Calculated properties

Ba8In8O19 in Cm by r2SCAN meta-GGA -> G 41.6 GPa, Young's modulus (Y) 109 GPa, Poisson's coefficient ν 0.31, volumetric mass density 6.34 g/cm3, bulk modulus of elasticity 96.1 GPa, elastic anisotropy index Aᵁ 0.23
PrICl2 in P21/m by r2SCAN+rVV10 -> Pr–Cl nearest-neighbor distance 2.92 angstrom, Pr–I nearest-neighbor distance 3.29 angstrom
Tl$_3$TcF$_7$ in #8 by r2SCAN+rVV10 shifted to the HSE06 gap -> static index of refraction (electronic only) 1.81, optical permittivity ε$_{opt}$ 3.28, refractive index at 589 nm 1.85, long-wavelength birefringence 0.070, birefringence Δn at 589 nm 0.081, Abbe number V$_d$ 27
SrAuZn$_2$Si in #44 by r2SCAN meta-GGA -> average volume of strontium atoms by Bader partitioning 18.4 Å3, average volume of gold atoms by Bader partitioning 25.7 Å3, average volume of zinc atoms by Bader partitioning 17.4 Å3, average volume of silicon atoms by Bader partitioning 20.4 Å3
Nb$_5$B$_2$S$_2$ in #64 by r2SCAN meta-GGA -> average volume of niobium atoms by Bader partitioning 13.5 Å3, average volume of boron atoms by Bader partitioning 11.0 Å3, average volume of sulfur atoms by Bader partitioning 17.9 Å3
lanthanum tetraphosphate (La$_2$P$_4$O$_{13}$) in #20 by r2SCAN shifted to the HSE06 gap -> static index of refraction (electronic only) 1.58, optical permittivity ε$_{opt}$ 2.51, refractive index at 589 nm 1.59, long-wavelength birefringence 0.027, birefringence Δn at 589 nm 0.028, Abbe number V$_d$ 73
Tl$_4$CdI$_6$ in #128 by r2SCAN+rVV10 -> thallium electric field gradient (V$_{zz}$) -3.53 ×10²¹ V/m², Tl quadrupolar asymmetry parameter η$_Q$ 0.60, cadmium electric field gradient (V$_{zz}$) -9.67 ×10²¹ V/m², Cd quadrupolar asymmetry parameter η$_Q$ 0.00
Tl$_5$U$_2$Br$_{12}$ in #12 by r2SCAN+U -> U–Br nearest-neighbor distance 2.76 angstrom, Tl–Br nearest-neighbor distance 3.08 angstrom
La$_2$Pd$_4$ZnSn$_3$ in #115, 119Sn Mössbauer spectrum by r2SCAN meta-GGA -> average isomer shift relative to CaSnO$_3$ or SnO$_2$ 1.71 mm/s
TaRhB in #63 by r2SCAN meta-GGA -> unscreened plasma energy of the conduction electrons 4.76 eV, lowest unscreened intraband plasma energy over electric-field directions 2.61 eV, lowest plasmon energy 21.48 eV, solar absorptance at zero transmittance 40 %, light transmittance τ$_v$ of a 10 nm layer 19 %, hyperbolic bandwidth 0.00 eV
C$_{22}$H$_{24}$N$_4$NiO$_8$ in #2 by r2SCAN+rVV10 -> VBM offset between the two spin channels 0.12 eV, opposite-spin conduction band edge above the CBM 0.02 eV
La3In3Ga in C2/m by r2SCAN meta-GGA -> In–Ga nearest-neighbor distance 2.79 angstrom, shortest In–In distance 2.94 angstrom, La–Ga nearest-neighbor distance 3.34 angstrom, La–In nearest-neighbor distance 3.34 angstrom